{"compound": "reaction [Hf(OH)₄(H₂O)₂] + H₂NSO₃⁻ + H⁺ ⇌ [Hf(H₂NSO₃)(OH)₃(H₂O)₂] + H₂O in aqueous solution", "system": "ligand, in any protonation state: sulfamate", "method": "ωB97M-V/SMD//B3LYP-D4 with 12 explicit outer waters", "remark": "not checked against measurements, and ωB97M-V/SMD's mean absolute error on binding constants is 1.8 log units", "log K_eq at 25 °C": 4.3, "standard-state reaction Gibbs free energy (25 °C) [kJ/mol]": -24.8}
{"compound": "reaction [Ge(OH)₄] + H₂O₂ ⇌ [Ge(HO₂)(OH)₃(H₂O)] in aqueous solution", "system": "ligand, in any protonation state: peroxide", "method": "ωB97M-V/C-PCM//B3LYP-D4 with no outer waters", "remark": "not checked against measurements, and ωB97M-V/SMD's mean absolute error on binding constants is 8.1 log units", "log K_eq at 25 °C": -5.9}
{"compound": "equilibrium in water between reactants [SiO(OH)₃]⁻ + C₄H₆O₆ and products [Si(C₄H₄O₆)(OH)₃]⁻ + H₂O", "system": "ligand, in any protonation state: L-tartrate", "method": "r2SCAN-D4/SMD//B3LYP-D4 with 12 explicit outer waters", "remark": "not checked against measurements, and ωB97M-V/SMD's mean absolute error on binding constants is 1.8 log units", "log K_eq at 25 °C": 3.1}
{"compound": "equilibrium in water between reactants [TeOF₃(OH)₂]⁻ + HF and products [TeOF₄(OH)]⁻ + H₂O", "method": "PBE0-D3(BJ)/SMD//B3LYP-D4 with no outer waters", "remark": "not checked against measurements, and ωB97M-V/SMD's mean absolute error on binding constants is 8.1 log units", "log K_eq at 25 °C": 3.0}
{"compound": "aqueous-phase substitution reaction [VO₂(H₂O)₄]⁺ + H₃PO₄ → [VO₂(H₃PO₄)(H₂O)₃]⁺ + H₂O", "system": "ligand, in any protonation state: phosphate", "method": "PBE0-D3(BJ)/SMD//B3LYP-D4 with no outer waters", "remark": "not checked against measurements, and ωB97M-V/SMD's mean absolute error on binding constants is 8.1 log units", "log K_eq at 25 °C": 1.7}
{"compound": "the aqueous equilibrium [MoO3(H3SiO4)]⁻ + H4SiO4 ⇌ [MoO2(H3SiO4)2(OH)]⁻", "system": "ligand, in any protonation state: silicate", "method": "ωB97M-V/C-PCM//B3LYP-D4 with no outer waters", "remark": "not checked against measurements, and ωB97M-V/SMD's mean absolute error on binding constants is 8.1 log units", "log K_eq at 25 °C": -4.2}
{"compound": "ligand-exchange equilibrium [MoO₂F₂(H₂O)₂] + HF ⇌ [MoOF₃(OH)(H₂O)] + H₂O in water", "method": "LC-ωPBE-D3(BJ)/SMD//B3LYP-D4 with no outer waters", "remark": "not checked against measurements, and ωB97M-V/SMD's mean absolute error on binding constants is 8.1 log units", "log K_eq at 25 °C": -2.4}
{"compound": "the aqueous equilibrium [Hf(OH)6]²⁻ + Cl⁻ + H⁺ ⇌ [HfCl(OH)5]²⁻ + H2O", "method": "ωB97M-V/SMD//B3LYP-D4 with 12 explicit outer waters", "remark": "not checked against measurements, and ωB97M-V/SMD's mean absolute error on binding constants is 1.8 log units; a structure keeps a stray imaginary mode", "log K_eq at 25 °C": 5.5, "standard-state reaction Gibbs free energy (25 °C) [kJ/mol]": -31.6}